{"formula": "Ba₂O₄V", "sg": "P2₁/c", "xc": "BEEF-vdW", "remark": "doubtful: it includes the strain energy of another functional's geometry", "energy of formation [eV/atom]": -2.83}
{"formula": "CoCu₅Y₆", "sg": "Immm", "case": "(0 0 1) face, 14.4 Å thick film", "xc": "DFT (PBEsol)", "work function [eV]": 3.21}
{"formula": "AlMn₈Ti₃", "sg": "P3m1", "case": "Hf at the Ti position (next to 3 Al, 12 Mn and 1 Ti), sublattice concentration 1/9", "xc": "PET-OMAD-S (machine-learned potential)", "substitution energy [eV]": 0.22}
{"formula": "Al₂CuFeRh₂Ti₂", "sg": "P-4m2", "case": "neutral Fe-on-Cu antisite, relative to the pure elements, supercell of 32 atoms", "xc": "HSE06 hybrid DFT", "remark": "doubtful: it includes the strain energy of another functional's geometry", "defect formation energy [eV]": 0.15}
{"formula": "NOZr₆", "sg": "R-3", "case": "neutral Zr vacancy, simulation box of 32 atoms", "xc": "DFT (PBEsol)", "density of states within about 0.4 eV of the Fermi level [states/eV per atom]": 0.789}
{"formula": "C₄SiTaZr₂", "sg": "P3m1", "xc": "r²SCAN+SOC", "density of states within about 0.4 eV of the Fermi level [states/eV per atom]": 0.304}
{"formula": "TaNb2CN2", "sg": "P-6m2", "xc": "SG4", "density of states within about 0.4 eV of the Fermi level [states/eV per atom]": 0.343}
{"formula": "Pd₅SeSnTe", "sg": "Cmmm", "xc": "rev-vdW-DF2", "volume [Å³/atom]": 19.1}
{"formula": "AlTi₂", "sg": "P-62m", "xc": "r2SCAN meta-GGA", "lattice constant a [Å]": 5.043, "lattice constant c [Å]": 4.543}
{"formula": "Se₄SnTi", "sg": "P2/c", "xc": "rVV10", "energy of formation [eV/atom]": -0.64}
{"formula": "MnRhTe", "sg": "F-43m", "case": "(1 1 0) face, 4.3 Å thick film", "xc": "WC", "work function [eV]": 4.09}
{"formula": "cerium monoxide", "sg": "Fm-3m", "case": "(1 1 0) face, 12.2 Å thick film", "xc": "DFT-LDA", "remark": "doubtful: it includes the strain energy of another functional's geometry", "surface energy [J/m2]": 1.94}
{"formula": "C49 TiSi2", "sg": "Cmcm", "xc": "r2SCAN meta-GGA", "density of states within about 0.4 eV of the Fermi level [states/eV per atom]": 0.262}
{"formula": "IrNi3Si2", "sg": "Pmc21", "case": "neutral Ir vacancy, 24-atom cell, from the pure elements", "xc": "vdW-DF3-opt1", "remark": "doubtful: it includes the strain energy of another functional's geometry", "defect formation energy [eV]": 1.28}
{"formula": "Bi₂K₂Sc₂Se", "sg": "I4/mmm", "case": "Sb at the Se position, sublattice concentration 1/5", "xc": "HSE06 hybrid DFT", "density of states within about 0.4 eV of the Fermi level [states/eV per atom]": 0.195}
{"formula": "CuSc₂Se", "sg": "Cmcm", "xc": "PET-OMAD-S (machine-learned potential)", "bulk modulus [GPa]": 87}